## AgBF₆Pd (P1)
r²SCAN results
powder d: 25.7 pm/V
largest d with pump and harmonic polarised alike: 56.1 pm/V
Miller ratio: 3.597 pm/V